Computed values

## bare Mo(110), ordered monolayer of the carboxylic acid C13H26O2 (R-COOH → RCOO* + ½ H2, R = dodecyl)
optB88-vdW on rev-vdW-DF2 geometries results
remark: not checked against measurements; a small difference, which magnifies errors; at one density or more, a carboxylate has bent over, and binds through its carbon too
reaction energy per additional molecule as coverage goes from 3.58 to 4.09 nm⁻² (negative if favourable): -3.3 eV
reaction energy per additional molecule as coverage goes from 4.09 to 4.77 nm⁻² (negative if favourable): -3.7 eV